At the DFT-r2SCAN level, La5Pt5Au2 (C2/m) shows an ε1 at 633 nm of 3.0 and an imaginary permittivity ε″ at 633 nm of 13. According to DFT-r2SCAN, ErRu2Ge2 (I4/mmm, tetragonal) has an ε1 at 633 nm of 5.5 and an imaginary permittivity ε″ at 633 nm of 16. At the DFT-r2SCAN level, Hf2V2GeSi (P4mm, tetragonal) shows an ε1 at 633 nm of 1.2 and an imaginary permittivity ε″ at 633 nm of 24. At the DFT-r2SCAN level, MgIn2 (Cmcm) shows an ε1 at 633 nm of -41 and an imaginary permittivity ε″ at 633 nm of 16. At the DFT-r2SCAN level, Sc2WRu3 (Cmmm, orthorhombic) shows an ε1 at 633 nm of 9.9 and an imaginary permittivity ε″ at 633 nm of 34. According to DFT-r2SCAN, LaNiIrGa2 (I-4m2) has an ε1 at 633 nm of -4.4 and an imaginary permittivity ε″ at 633 nm of 16. At the DFT-r2SCAN level, LaTiAsO2 (Cmcm, orthorhombic) shows an ε1 at 633 nm of 9.2 and an imaginary permittivity ε″ at 633 nm of 6.8. According to DFT-r2SCAN, PdPtSb (Pnma, orthorhombic) has an ε1 at 633 nm of -2.2 and an imaginary permittivity ε″ at 633 nm of 15. At the DFT-r2SCAN level, Cu3PS4 (P-43m, cubic) shows an ε1 at 633 nm of 9.8 and an imaginary permittivity ε″ at 633 nm of 2.4. At the DFT-r2SCAN level, Co2Ni3Ir (Cmmm, orthorhombic) shows an ε1 at 633 nm of -9.8 and an imaginary permittivity ε″ at 633 nm of 29. At the DFT-r2SCAN level, Y2Ni3B6 (Cmmm, orthorhombic) shows an ε1 at 633 nm of -4.8 and an imaginary permittivity ε″ at 633 nm of 18. According to DFT-r2SCAN, Ti3TaRu4 (I4/mmm, tetragonal) has an ε1 at 633 nm of 24 and an imaginary permittivity ε″ at 633 nm of 30. At the DFT-r2SCAN level, La2Au4Zn5 (Fmmm) shows an ε1 at 633 nm of -4.3 and an imaginary permittivity ε″ at 633 nm of 18. At the DFT-r2SCAN level, BaPt2Cu3 (P6/mmm, hexagonal) shows an ε1 at 633 nm of -1.1 and an imaginary permittivity ε″ at 633 nm of 16. According to DFT-r2SCAN, ScNi6Si6 (P6/mmm, hexagonal) has an ε1 at 633 nm of 4.3 and an imaginary permittivity ε″ at 633 nm of 22. At the DFT-r2SCAN level, Zr4Ta3 (P6/mmm, hexagonal) shows an ε1 at 633 nm of -3.5 and an imaginary permittivity ε″ at 633 nm of 28. According to r2SCAN+rVV10, Ba2Pt3AuSb4 (P-4m2, tetragonal) has an ε1 at 633 nm of -1.6 and an imaginary permittivity ε″ at 633 nm of 12. According to DFT-r2SCAN, L21 Cu2TiAl has an ε1 at 633 nm of 0.44 and an imaginary permittivity ε″ at 633 nm of 13. At the DFT-r2SCAN level, Sr2Cu6P3 (P-62m, hexagonal) shows an ε1 at 633 nm of 7.1 and an imaginary permittivity ε″ at 633 nm of 13. According to DFT-r2SCAN, SrSc4Ni5 (P4/mmm, tetragonal) has an ε1 at 633 nm of -2.1 and an imaginary permittivity ε″ at 633 nm of 8.2. At the DFT-r2SCAN level, Ti4Pd3Zn2 (P-3m1, trigonal) shows an ε1 at 633 nm of -2.6 and an imaginary permittivity ε″ at 633 nm of 19. At the DFT-r2SCAN level, Zr2Rh5Ga (Pbam, orthorhombic) shows an ε1 at 633 nm of 17 and an imaginary permittivity ε″ at 633 nm of 26. At the DFT-r2SCAN level, Y4NiSn8 (Pmm2, orthorhombic) shows an ε1 at 633 nm of -1.1 and an imaginary permittivity ε″ at 633 nm of 20. At the DFT-r2SCAN level, YAu2Bi (Fm-3m) shows an ε1 at 633 nm of -8.7 and an imaginary permittivity ε″ at 633 nm of 22.